With r²SCAN, we obtain for cadmium-site gallium in otavite (cadmium carbonate) (space group No. 167) (25% Ga doping) (remark: doubtful) a net spin moment of the cell of 0.440 μB and a largest spin moment on one atom of 0.217 μB. Calculations on silicon-site gallium (site 5 of 7) in Sn2Ge3Si7 (space group No. 156) (1 in every 21 substituted) with PBEsol yield a density of states within about 0.4 eV of the Fermi level of 0.095 states/eV per atom. Calculations on CdBiO2Cl (space group No. 11) with PBE0@PBE yield a calculated smallest direct gap of 4.915 eV. With PBEsol, we obtain for Cu2InGaO4 (space group No. 164) a shear modulus (Hill average) of 43.53 GPa, a Young's modulus (Hill average) of 119.1 GPa, an elastic constant C11 of 192.6 GPa, an elastic constant C12 of 88.85 GPa and an elastic constant C13 of 115.3 GPa. With optB88-vdW, we obtain for SnGeS2Se2 (space group No. 11) (remark: doubtful: it includes the strain energy of another functional's geometry) a formation energy of -0.29 eV per atom. Calculations on the (010) surface of HfZrNiP (space group No. 11) (film thickness 5.4 Å) with PBE yield a density of states within about 0.2 eV of the Fermi level of 1.179 states/eV per atom. Calculations on a two-dimensional (2D) nanosheet of La2N2IBr with PBE (remark: doubtful) yield an electron affinity of 4.36 eV. Calculations on Sc2TaNbO8 (space group No. 65) with MACE-MPA-0 (machine-learned potential) yield a formation energy of -3.23 eV per atom. Calculations on the (010) surface of Ga3AsBi2 (space group No. 44) (film thickness 19.4 Å) with PBEsol yield a surface energy of 0.42 J/m². Calculations on sulfur-site phosphorus in tungsten sulfoselenide (WSeS) (space group No. 187) (1 in every 8 substituted) with PET-MAD-S 1.6+D3(BJ) (machine-learned potential) yield a substitution energy of 1.47 eV. Calculations on the (010) surface of Li3AlGa2S3Se3 (space group Cm) (11.0 Å film) with r²SCAN yield an ionization energy of 6.02 eV. Calculations on the (110) surface of PtPdNi2 (space group No. 47) (film thickness 8.7 Å) with PBEsol yield a magnetic moment of 0.55 μB per atom.